First-principles data

Crystal	Symmetry	System	Theory	Remark	Result
α-Al2O3	-	Cu_i-Ca_Al pair, charge +2, spin 1, about C1 symmetry, nucleus: O with 4 Al at 1.90 to 2.13 Å and 1 Cu at 1.92 Å, 1.92 Å from the atom with the most spin	r²SCAN on HSE06 geometries	in a test radical the isotropic part was over 25% off the all-electron value	¹⁷O Fermi contact term -22.8 MHz; A_dip(¹⁷O) (A∥ = A_iso + 2A_dip) -15.2 MHz
baddeleyite (ZrO2)	-	Nb_Zr-N_O pair, charge +1, spin 1/2, on the O site with 3 Zr at a mean 2.09 Å, about C1 symmetry, nucleus: O with 3 Zr at 2.19 to 2.28 Å and 1 Nb at 2.23 Å, 2.85 Å from the atom with the most spin	hybrid DFT (HSE06)	this charge is never the stable one	¹⁷O Fermi contact term -8.80 MHz; A_dip(¹⁷O) (A∥ = A_iso + 2A_dip) -3.95 MHz; ¹⁷O quadrupole coupling constant -1.78 MHz; quadrupolar asymmetry parameter η_Q 0.48; ∫(ρ↑ − ρ↓) dV over the atom's Voronoi cell 0.023 electrons; integrated s spin density inside the atomic PAW sphere 0.001 electrons
monoclinic Ga2O3	-	Zn_Ga-S_O pair, charge 0, spin 1/2, on the Ga site with 4 O at a mean 1.84 Å and the O site with 3 Ga at a mean 1.91 Å, about Cs symmetry, nucleus: O with 2 Ga at 1.81 to 1.87 Å and 1 Zn at 1.87 Å, 3.02 Å from the atom with the most spin, mean of 2 alike	r²SCAN on HSE06 geometries	this charge is never the stable one; in a test radical the isotropic part was over 25% off the all-electron value	¹⁷O Fermi contact term -10.7 MHz; A_dip(¹⁷O) (A∥ = A_iso + 2A_dip) -8.28 MHz
monoclinic HfO2	P21/c	La on Hf's site next to La on Hf's site, charge -1, spin 1/2, about C1 symmetry, nucleus: O with 3 Hf at 2.05 to 2.17 Å, 2.8 Å from the atom with the most spin	PBEsol on HSE06 geometries	this charge is never the stable one	¹⁷O Fermi contact term -5.80 MHz; A_dip(¹⁷O) (A∥ = A_iso + 2A_dip) -7.94 MHz; ¹⁷O quadrupole coupling constant 1.10 MHz; ∫(ρ↑ − ρ↓) dV over the atom's Voronoi cell 0.050 electrons
wurtzite ZnO	-	Ir_Zn center, charge +1, spin 1, about Cs symmetry, nucleus: O with 4 Zn at 1.95 to 1.97 Å, 4.97 Å from the atom with the most spin, mean of 2 alike	PBEsol on HSE06 geometries	-	¹⁷O Fermi contact term -3.71 MHz; A_dip(¹⁷O) (A∥ = A_iso + 2A_dip) -0.68 MHz; ¹⁷O quadrupole coupling constant -0.46 MHz; ∫(ρ↑ − ρ↓) dV over the atom's Voronoi cell 0.009 electrons
C-type Y2O3	-	Si_Y-N_O pair, charge +3, spin 1/2, on the Y site with 6 O at a mean 2.28 Å, about C1 symmetry, nucleus: O with 1 N at 1.38 Å and 3 Y at 2.30 to 2.55 Å, 1.38 Å from the atom with the most spin	DD-PBE0 on HSE06 geometries	-	¹⁷O Fermi contact term -20.3 MHz; A_dip(¹⁷O) (A∥ = A_iso + 2A_dip) -35.4 MHz; ¹⁷O quadrupole coupling constant -11.9 MHz; ∫(ρ↑ − ρ↓) dV over the atom's Voronoi cell 0.192 electrons
rutile GeO2	-	Tc_Ge center, charge -1, spin 1, about D2h symmetry, nucleus: O with 3 Ge at 1.87 to 1.92 Å, 3.94 Å from the atom with the most spin, mean of 8 alike	r²SCAN on HSE06 geometries	in a test radical the isotropic part was over 25% off the all-electron value	¹⁷O Fermi contact term -1.59 MHz; A_dip(¹⁷O) (A∥ = A_iso + 2A_dip) -0.27 MHz
HfZrO4	No. 7	W_Hf-Ga_Hf pair, polar orthorhombic phase, Hf and Zr in alternate (001) planes, charge 0, spin 1/2, about C1 symmetry, nucleus: O with 1 W at 2.04 Å, 2 Zr at 2.15 to 2.33 Å and 1 Hf at 2.31 Å, 2.04 Å from the atom with the most spin	r²SCAN on HSE06 geometries	in a test radical the isotropic part was over 25% off the all-electron value	¹⁷O Fermi contact term -3.77 MHz; A_dip(¹⁷O) (A∥ = A_iso + 2A_dip) -4.87 MHz